matlockite-type SrClF (P4/nmm) by hybrid DFT (HSE06) -> calculated Eg 7.36 eV
Co3 Mg1 O6 (C2/m) by DFT (r2SCAN) -> bulk modulus B0 143 GPa
In4 S5 Se1 (Pmmn), (021)-oriented surface by DFT (r2SCAN) -> surface energy per unit area 0.29 J/m^2
O9 Re2 V1 (Cmc21) by r2SCAN+rVV10 -> shear modulus 25 GPa, Young's modulus of elasticity 61 GPa
Fe1 Ta1 (R-3m) by r2SCAN with spin-orbit coupling, self-consistent -> MCA constant K from self-consistent r2SCAN calculations -1.82 MJ/m³, self-consistent r2SCAN magnetic anisotropy energy per magnetic atom -0.331 meV
Ag2 Ba1 Se2 (C2/m) by r2SCAN+rVV10 -> formation energy from the elements -1.03 eV atom⁻¹
Gd5 O12 Y3 (I212121) by DFT (r2SCAN) (remark: the magnetic order is undecided) -> maximum local magnetic moment 6.85 μB, volume magnetization μ0M 0.26 T, energy advantage of parallel spin alignment over the best alternative arrangement -4 meV per magnetic atom
Ge3 Te4 (R-3m), (0001)-oriented surface by r2SCAN+rVV10 -> work function φ 4.92 eV
Ba4Ta2O9 (P63/m), (10-11) surface by DFT (r2SCAN) (remark: perhaps lowered by a distortion) -> surface energy per unit area 0.88 J/m^2
C3 Ta2 Ti1 (Immm) by DFT (r2SCAN) -> formation energy from the elements -0.85 eV atom⁻¹
MoZn7 (Fm-3m) by r2SCAN, quasi-harmonic to first order -> direction-averaged linear expansion coefficient αL(300 K) computed with the r2SCAN functional 15.7 ppm/°C, r²SCAN mean coefficient of linear thermal expansion (CLTE) between 300 and 1000 K 16.2 ppm/°C, mode-averaged Grüneisen parameter at 300 K calculated with the r²SCAN functional 1.96, αV BT (300 K, r²SCAN) 5.45 MPa/K
As1 Mo2 S2 (P21/m) by DFT (r2SCAN) -> shear modulus 61 GPa, Young's modulus of elasticity 153 GPa
As2 H3 Li1 O7 (P-1) by DFT (r2SCAN) -> bulk modulus B0 17 GPa
Au1 I4 In1 (P21/m) by r2SCAN+rVV10 -> total magnetic moment per atom 0.00 Bohr magnetons per atom
triclinic nickel metavanadate by r2SCAN+U -> formation energy from the elements -2.11 eV atom⁻¹
diiron silicide (P-3m1), (01-12)-oriented surface by DFT (r2SCAN) -> surface energy per unit area 2.07 J/m^2
Na1 Rb1 S1 (P4/nmm) by hybrid DFT (HSE06) -> calculated lowest direct bandgap 3.55 eV
Ba5As2O2 (Ima2) by r2SCAN+rVV10 -> formation energy from the elements -2.01 eV atom⁻¹
Cd2 Hg2 S3 Te1 (C2) by r2SCAN+rVV10 -> V/N 27.4 Å3/atom
Na1 P1 Rb2 (P63/mmc) by hybrid DFT (HSE06) -> calculated Eg 0.90 eV
ErFeIr (Imma) by DFT (r2SCAN) -> shear modulus 67 GPa, Young's modulus of elasticity 175 GPa
Ag1 In1 Se4 Si1 (I-4) by hybrid DFT (HSE06) -> formation energy from the elements -0.54 eV atom⁻¹
lithium hexafluorostannate (P-31m) by DFT (r2SCAN) -> V/N 10.6 Å3/atom
H5 Li4 Ru1 (I4/m) by DFT (PBEsol) -> density 2.85 g/cm^3, E_compound − E_competing phases 5 meV per atom, total density of states (TDOS) at EF 0.11 per eV per atom
monoclinic InVO4 (C2/m), (110) surface by DFT (r2SCAN) -> IP 7.07 eV
antifluorite magnesium germanide by r2SCAN0 -> calculated lowest direct bandgap 2.69 eV, density 3.15 g/cm^3, E_compound − E_competing phases -109 meV per atom [expt.: smallest direct gap 1.64 eV, density 3.08 g/cm³ (antifluorite)]
Mo6ZnSi (Pm-3) by DFT (r2SCAN) -> calculated Eg 0.00 eV
Dy5 Ni2 Sb1 (I4/mcm) by DFT (r2SCAN) (remark: 4f moments left out) -> total magnetic moment per atom 0.00 Bohr magnetons per atom
Co1 Fe3 Ga1 (R-3m), (11-20)-oriented surface by DFT (r2SCAN) -> surface energy per unit area 2.15 J/m^2
Ba2SrZn2P4 (C2/m) by LAK -> total magnetic moment per atom 0.00 Bohr magnetons per atom
Be1 Li1 P1 (P4/nmm) by AFQMC on cohesion (with the RPA's size correction) -> E_coh (AFQMC) 3.57 eV atom⁻¹, fraction of the cohesive energy due to electron correlation 36.9 %
Ca[B(OH)4]2·2H2O (P2/c) by r2SCAN+rVV10 -> density 2.00 g/cm^3, E_compound − E_competing phases 3 meV per atom, E_coh 4.47 eV atom⁻¹ [expt.: density 1.87 g/cm³ (hexahydroborite)]